Simulation summary

HfZrO4 in Pc, Ta on Hf's site next to a vacancy of O, polar orthorhombic phase, Hf and Zr in alternate (001) planes, charge 0, spin 1/2, on the O site with 2 Hf and 2 Zr at a mean 2.19 Å, about C1 symmetry; DD-PBE0 on HSE06 geometries; net spin on all the Hf atoms: 0.04 electrons; net spin on all the O atoms: 0.24 electrons; net spin on all the Ta atoms: 0.59 electrons; net spin on all the Zr atoms: 0.13 electrons